First-principles data

Within r2SCAN ΔSCF, Ag incorporated on the In sublattice in cubic indium phosphide (space group F4̄3m, cubic) (charge -2, atom: P with 1 Ag at 2.47 Å and 3 In at 2.52 Å, 2.5 Å from the defect) (remark: such values missed their lab check, which had only other elements; one k-point can split like atoms by about 0.3 eV) is found to have a change in phosphorus 2p binding energy from its perfect-crystal value of -0.84 eV, an initial-state component of the phosphorus 2p XPS chemical shift, referenced to the defect-free host of -0.85 eV and a final-state term of the P 2p CLS (referenced to the defect-free bulk) of 0.01 eV.